| compound | space group | functional | volume [Å³/atom] |
|---|---|---|---|
| Mg3CdS4 | Pmn21 | DFT-HSE06 | 23.4 |